Simulation summary

crystal  symmetry  theory  formation energy [eV/atom]
F6KRb2Zn  I4/m  DFT-r2SCAN  -2.62